Calculated properties

Task: estimate the r²SCAN+rVV10, from the optical spectrum result for KTa2S4 [#25].
Answer: ħω_p (Drude) 2.07 eV

Task: estimate the r²SCAN, from the optical spectrum result for Ba2MgGe2 [#127].
Answer: ħω_p (Drude) 2.14 eV

Task: estimate the r²SCAN, from the optical spectrum result for MgHgCd [#107].
Answer: ħω_p (Drude) 6.94 eV

Q: What does PBEsol, from the optical spectrum give for BaCaNi4P4 [P4/mmm] (wavelength: 800, thickness: 10)?
A: The ħω_p (Drude) is 4.05 eV.

Q: What does r²SCAN, from the optical spectrum give for YCo3B2 [#191]?
A: The ħω_p (Drude) is 3.02 eV.

Q: What does r²SCAN, from the optical spectrum give for ReAl [P4/nmm]?
A: The ħω_p (Drude) is 2.09 eV.

Task: estimate the r²SCAN, from the optical spectrum result for Li7Zn5Ge3 [#215].
Answer: ħω_p (Drude) 4.89 eV

Task: estimate the PBEsol, from the optical spectrum result for LiCaAg [#62] (wavelength: 350, thickness: 10).
Answer: ħω_p (Drude) 4.17 eV

Task: estimate the r²SCAN+rVV10, from the optical spectrum result for ε-titanium(II) oxide.
Answer: ħω_p (Drude) 1.93 eV

Task: estimate the r²SCAN+rVV10, from the optical spectrum result for Hf2InB2 [P-6m2].
Answer: ħω_p (Drude) 4.12 eV

Q: What does r²SCAN+rVV10, from the optical spectrum give for D022 NbPd3 [I4/mmm]?
A: The ħω_p (Drude) is 4.55 eV.

Task: estimate the r²SCAN, from the optical spectrum result for TiNb8C8 [#162].
Answer: ħω_p (Drude) 2.99 eV

Q: What does r²SCAN+rVV10, from the optical spectrum give for LiBe2O2 [#166]?
A: The ħω_p (Drude) is 3.56 eV.

Task: estimate the r²SCAN, from the optical spectrum result for Li3Ag2H2 [#166].
Answer: ħω_p (Drude) 5.69 eV

Q: What does r²SCAN+rVV10, from the optical spectrum give for dititanium trioxide [#71]?
A: The ħω_p (Drude) is 4.41 eV.

Q: What does PBEsol, from the optical spectrum give for Li2BaPt3P3 [#187] (wavelength: 532, thickness: 10)?
A: The ħω_p (Drude) is 4.78 eV.